{"compound": "SrNi3Au2", "space_group": "P6/mmm", "method": "r²SCAN", "ħω_p [eV]": 4.06, "rms band velocity at the Fermi level [×10⁵ m/s]": 3.95, "interconnect figure of merit ρλ [×10⁻¹⁶ Ω m²]": 15.3, "plasma frequency along the direction where it is lowest [eV]": 3.48, "largest principal value of ω_p [eV]": 5.01, "resistivity × MFP along the best axis [×10⁻¹⁶ Ω m²]": 11.1}
{"compound": "Sn4PtIr3Ba2", "space_group": "P-4m2", "method": "r²SCAN", "ħω_p [eV]": 3.64, "rms band velocity at the Fermi level [×10⁵ m/s]": 3.92, "interconnect figure of merit ρλ [×10⁻¹⁶ Ω m²]": 16.0, "plasma frequency along the direction where it is lowest [eV]": 1.62, "largest principal value of ω_p [eV]": 4.30, "resistivity × MFP along the best axis [×10⁻¹⁶ Ω m²]": 11.6}
{"compound": "AlMn2CrC", "space_group": "P4/mmm", "method": "r²SCAN", "ħω_p [eV]": 2.64, "rms band velocity at the Fermi level [×10⁵ m/s]": 2.79, "interconnect figure of merit ρλ [×10⁻¹⁶ Ω m²]": 21.0, "plasma frequency along the direction where it is lowest [eV]": 2.57, "largest principal value of ω_p [eV]": 2.78, "resistivity × MFP along the best axis [×10⁻¹⁶ Ω m²]": 18.1}
{"compound": "PtMg5", "space_group": "Cmcm", "method": "r²SCAN", "ħω_p [eV]": 5.60, "rms band velocity at the Fermi level [×10⁵ m/s]": 8.38, "interconnect figure of merit ρλ [×10⁻¹⁶ Ω m²]": 13.9, "plasma frequency along the direction where it is lowest [eV]": 5.21, "largest principal value of ω_p [eV]": 6.19, "resistivity × MFP along the best axis [×10⁻¹⁶ Ω m²]": 11.7}